r²SCAN+rVV10 predicts that KPdRbS2 (No. 44) has an effective mass of holes in the a direction of 0.71 m0, a hole effective mass along the b axis of 2.2 m0 and a c-axis hole effective mass of 27 m0.
r²SCAN+rVV10 predicts that F10SrTe2 (No. 15) has an effective mass of holes at 25° to the ab-plane normal of 1.3 m0, a hole effective mass along the b axis of 3.9 m0 and a hole effective mass along [10−1] of 16 m0.
r²SCAN+rVV10 predicts that C15H10O2 (No. 2) has a hole effective mass at 7° from [111] of 0.92 m0 and a hole effective mass at 13° from [11−1] of 2.5 m0.
r2SCAN predicts that NaLaP2O7 (Pnma) has a hole effective mass along the b axis of 1.3 m0 and a c-axis hole effective mass of 19 m0.